{"compound": "Fe4Al3Ge", "space_group": "P4/mmm", "method": "r2SCAN", "remark": "doubtful", "total spin moment m_s of the cell [μB]": 7.169}